ScZr3N (space group Pm-3m), dilute Th solute by r²SCAN → heat of solution of Th on Sc's site 1.08 eV, heat of solution of Th on Sc's site at saturation 1.08 eV, change of volume by one atom of Th on Sc's site 6.7 Å³